First-principles data

## reaction Ni(tmeda)Cl* + Al(C2H5)3Cl* → Ni(tmeda)(C2H5)Cl* + Al(C2H5)2Cl* on Al-terminated NiAl(100), tmeda: tetramethylethylenediamine
RPBE//rev-vdW-DF2 results
remark: this method puts whole depositions too far uphill; a bond is so stretched that an adsorbate may be little more than its pieces; a pose with a barely broken bond is lower
ΔE_r (each adsorbed species calculated separately): 1.64 eV

## clean wurtzite ZnO(10-10) surface, reaction ZnEt* → Zn* + Et* (further dissociation; following ZnEt2 → ZnEt* + Et*; the grafted Zn is bonded to one O of the surface), 1.34 nm² cell
RPBE//r2SCAN+rVV10 results
remark: not checked against measurements
reaction energy, E(products) − E(reactants): 1.78 eV
ΔE_rxn, product at the best site found: 1.36 eV